Simulation summary

rev-vdW-DF2 gives monoclinic Zn2Al5(100) surface in C2/m, no. 12 (t_film = 9.4 Å) (remark: doubtful: it includes the strain energy of another functional's geometry) a surface energy of 0.98 J/m^2. r2SCAN+D3(BJ) predicts that P substituting for B in ThB2C in R-3m (1 in 12) has a substitutional energy of 0.89 eV.